Calculations on a nanosheet of Mo₄Te₅Se₂S with sX-LDA (remark: doubtful: it includes the strain energy of another functional's geometry) yield an enthalpy of mixing from the two-dimensional end members Mo₂SeS₃ and Mo₂Te₃Se of the same structure type of -0.920 meV per atom.